DFT results

[rev-vdW-DF2] reaction Al(N(CH3)2)Cl2* → AlCl2* + N(CH3)2* on Al/Co-terminated CoAl(110) (remark: this method missed its lab check): activation barrier from the adsorbed reactant = 0.50 eV, energy of the transition state relative to the gas-phase reactant = -1.82 eV
[optB88-vdW//rev-vdW-DF2] reaction Ru(CH2CHCHCH2)(PhEt)* → Ru(cyclo[C(CHCH3)CHCHCHCHCH])(CH2CHCHCH2)* + H* on Ru(10-11), PhEt: ethylbenzene (remark: the same calculation in rev-vdW-DF2 missed its lab check; the barrier may be far too high, as the path may not begin at the reactant's lowest pose): activation barrier from the adsorbed reactant = 0.81 eV, energy of the transition state relative to the gas-phase reactant = -4.03 eV
[optB88-vdW//rev-vdW-DF2] cyclo[C(CH2CH3)(SiI2)CHCHCHCH]* to cyclo[C(CH2CH3)(SiI)CHCHCHCH]* + I* over Ru/Si-terminated CsCl-type RuSi(110) (remark: the same calculation in rev-vdW-DF2 missed its lab check): activation barrier from the adsorbed reactant = 0.37 eV
[rev-vdW-DF2] reaction cyclo[C(CH2CH3)CH2CH2CHCH]* → EtCpH* + H* on Si-terminated CoSi2(111), EtCpH: 1-ethylcyclopentadiene (remark: this method missed its lab check): activation barrier from the adsorbed reactant = 0.85 eV
[RPBE//rev-vdW-DF2] *C2H5 → *CH3CH + *H on the Al/Sc-terminated Al3Sc(111) facet: activation barrier from the adsorbed reactant = 1.00 eV
[optB88-vdW//rev-vdW-DF2] AlH(CH3)(ads) → Al(CH3)(ads) + H(ads) on Al-terminated θ-phase CuAl2(001) (remark: the same calculation in rev-vdW-DF2 missed its lab check; the surface itself rearranges): activation barrier from the adsorbed reactant = 0.48 eV
[RPBE//rev-vdW-DF2] *Ti(NH3) → *Ti(NH2) + *H on the N/Ti-terminated TiN(100) facet (remark: the barrier may be too low, as DFT didn't follow the whole path): activation barrier from the adsorbed reactant = 0.45 eV
[RPBE//rev-vdW-DF2] F atom transfer from adsorbed SiHF3 to the Si-terminated (112) surface of tetragonal WSi2, leaving SiHF2*: activation barrier from the adsorbed reactant = 1.05 eV, energy of the transition state relative to the gas-phase reactant = 1.15 eV